compound, case, method, remark, "adsorption energy for molecular (undissociated) adsorption, negative if favourable [eV]"
amorphous Si3N4 with surface densities of 4.3 NH2 and 4.3 NH per nm², "bis(ethylcyclopentadienyl)ruthenium adsorbed on a full inhibitor layer of butyltrihydroxysilane (bound by Si(nBu)(OH)3 + NH2* → SiC4H11O3* + NH3; 3.4 per nm²), 1.16 nm² supercell", optB88-vdW//r2SCAN+rVV10, not checked against measurements; one patch of a glass that a learned potential made; the slab has a lower form, -1.24
amorphous HfO2 surface with an OH density of 6.7 nm⁻², "(cyclopentadienyl)tris(dimethylamido)hafnium adsorbed on a full inhibitor layer of butylphosphonic acid (bound by BuPO3H2 + OH* → PC4H10O3* + H2O; 3.3 per nm²), 1.19 nm² supercell", r2SCAN+rVV10, not checked against measurements; one patch of a glass that a learned potential made, -0.85
amorphous SiO2 with 4.1 OH per nm², "pentakis(dimethylamido)tantalum adsorbed on a full inhibitor layer of bis(dimethylamino)dimethylsilane (bound by SiMe2(NMe2)2 + H* → SiC4H12N* + C2H7N; 2.1 per nm²), less one molecule per cell,, 1.45 nm² cell", rev-vdW-DF2//r2SCAN+rVV10, not checked against measurements; one patch of a glass that a learned potential made; the reference layer relaxed to a lower form; the slab has a lower form, -0.79
clean Ru(0001) surface, "bis(ethylcyclopentadienyl)ruthenium adsorbed on a full inhibitor layer of pivalic acid (bound by tBuCOOH → C5H9O2* + ½ H2; 3.8 per nm²), less one molecule per cell,, 1.57 nm² supercell", r2SCAN+rVV10, "not checked against measurements; the inhibitors move aside, over an unknown barrier", -0.65
clean Cu(111) surface, "HfI4 adsorbed on a full inhibitor layer of pyridine (bound by pyridine → C5H4N* + ½ H2; 4.7 per nm²), 1.48 nm² supercell", rev-vdW-DF2//r2SCAN+rVV10, not checked against measurements, -0.57
bare Mo(110), "bis(ethylcyclopentadienyl)ruthenium adsorbed on a full inhibitor layer of butylphosphonic acid (bound by BuPO3H2 → PC4H10O3* + ½ H2; 5.9 per nm²), 1.54 nm² cell", optB88-vdW//r2SCAN+rVV10, not checked against measurements, -0.69
"amorphous WO3, OH coverage 4.1 nm⁻² (native WOx model)", "H2O adsorbed on a full inhibitor layer of acetic acid (bound by AcOH + OH* → C2H3O2* + H2O; 3.4 per nm²), 1.46 nm² supercell", optB88-vdW//r2SCAN+rVV10, r2SCAN+rVV10 missed its lab check on layers' densities and losses; one patch of a glass that a learned potential made, -0.89
pristine (100) surface of TiN, "bis(ethylcyclopentadienyl)ruthenium adsorbed on a full inhibitor layer of thiophene (bound by thiophene → C4H3S* + ½ H2; 3.9 per nm²), less one molecule per cell,, 1.78 nm² supercell", r2SCAN+rVV10, not checked against measurements, -1.20
native copper oxide modeled as Cu2O(100) with 5.6 bridging OH nm⁻², "(1-ethyl-1,4-cyclohexadiene)(ethylbenzene)ruthenium adsorbed, 1.43 nm² supercell", optB88-vdW//r2SCAN+rVV10, not checked against measurements; crowded by its periodic images, -1.23
amorphous Al2O3 with 7.2 OH per nm², "Mo(CO)6 adsorbed on a full inhibitor layer of hexafluoroacetylacetone (enol) (bound by Hhfac + OH* → C5HO2F6* + H2O; 2.7 per nm²), less one molecule per cell,, 1.11 nm² cell", HSE06-D3(BJ)//r2SCAN+rVV10, not checked against measurements; one patch of a glass that a learned potential made; the slab has a lower form, -0.39
clean W(110) surface, "Si2Cl6 adsorbed on a full inhibitor layer of (dimethylamino)trimethylsilane (bound by SiMe3(NMe2) → SiC5H14N* + ½ H2; 2.0 per nm²), less one molecule per cell,, 1.48 nm² supercell", optB88-vdW//r2SCAN+rVV10, not checked against measurements; its electronic state is in doubt, -1.05
amorphous Ta2O5 surface with an OH density of 4.7 nm⁻², "acetic acid adsorbed, 1.27 nm² supercell", ωB97M-V//r2SCAN+rVV10, not checked against measurements; one patch of a glass that a learned potential made; the slab has a lower form, -1.53
Si0.5Ge0.5(100)(2×1) at 1 ML Cl coverage (one Cl on each dimer atom), "Ge2H6 adsorbed, 1.22 nm² supercell", rev-vdW-DF2//r2SCAN+rVV10, "not checked against measurements; a lower, reacted state exists; one random arrangement of the alloy", -0.23
hydrogen-terminated 4H-SiC(0001) surface with one H bonded to each topmost Si, "RuO4 adsorbed, 0.98 nm² supercell", optB88-vdW//r2SCAN+rVV10, not checked against measurements; on the hexagonally stacked one of this polytype's two terraces, -0.33
"amorphous MoO3, OH coverage 4.1 nm⁻² (native MoOx model)", "butylphosphonic acid adsorbed, 1.46 nm² supercell", optB88-vdW//r2SCAN+rVV10, not checked against measurements; one patch of a glass that a learned potential made, -1.88
amorphous TiO2 surface with an OH density of 4.1 nm⁻², "MoCl5 adsorbed on a full inhibitor layer of aniline (bound by aniline + OH* → C6H6N* + H2O; 2.7 per nm²), 1.46 nm² supercell", HSE06-D3(BJ)//r2SCAN+rVV10, not checked against measurements; includes a rearrangement of the surface; its electronic state is in doubt; one patch of a glass that a learned potential made, -1.70